## Si6Ge5Sn (P-4m2)
GFN1-xTB (tight binding) results
calculated electronic gap between occupied and empty levels: 0.083 eV

## WIn<sub>2</sub>Ba<sub>3</sub>O<sub>9</sub> (P-3m1), neutral In-on-Ba antisite defect (site 2 of 2), 45 atoms per supercell
PBEsol results
calculated electronic gap between occupied and empty levels: 0.612 eV

## CdV<sub>2</sub>Cl<sub>6</sub> (C2/m), substitutional Ti on the vanadium site, site fraction 1/6
rVV10 results
remark: not the ground state
calculated electronic gap between occupied and empty levels: 0.235 eV

## Ga<sub>2</sub>Mg<sub>2</sub>S<sub>2</sub>Se<sub>3</sub>, substitutional Cl on the S site in a sheet, 25% Cl doping
LDA results
calculated electronic gap between occupied and empty levels: 0.000 eV